First-principles data

PBEsol on HSE06 geometries run on wurtzite GaN (P63mc), Fe on Ga's site next to interstitial N, charge +1, spin 5/2, about C1 symmetry, nucleus: N with 1 N at 1.25 Å, 1 Fe at 1.90 Å and 1 Ga at 1.91 Å, part of the defect, 1.9 Å from the atom with the most spin (remark: a state with opposed spins is lower; not HSE06's ground state; the sign means little, as η is near 1) finished: ¹⁴N quadrupole coupling constant e²qQ/h = 1.01 MHz
r²SCAN+rVV10//rev-vdW-DF2 run on SiH₃CH₃ adsorbed on the Si-terminated (111) face of C54-type TiSi₂ after preadsorption of 8.8 Br atoms per nm², lateral cell area: 1.36 nm² (remark: the same calculation in rev-vdW-DF2 missed its lab check on clean surfaces; the surface itself rearranges; an adsorbed state may be short-lived; the layer has a lower arrangement that the search missed; the search may have missed a lower arrangement of the layer; may include a further rebuilding of the surface; the layer is metastable; it binds differently on the clean surface) finished: ΔE_ads relative to the clean surface (positive = weaker adsorption) = 0.18 eV
HISS run on rhombohedral LaAlO₃ (R3̄c, no. 167), Al-site Cu (CuAl), total magnetic moment 1 μB for q = -1 and 0 μB for q = -2 (remark: this method missed its lab check) finished: (-/2-) thermodynamic transition level above the valence band edge = 4.91 eV, (-/2-) thermodynamic transition level below the conduction band edge = 1.25 eV
HSE06 on r²SCAN geometries run on amorphous Ga-Zn-O with Ga:Zn = 1:2, O atom (bonded to 2 Ga and 2 Zn at 1.84 to 2.30 Å), melt-quench model no. 6, without defects (remark: such values missed their lab check; a learned potential made the glass) finished: oxygen-17 quadrupolar coupling C_Q = 3.12 MHz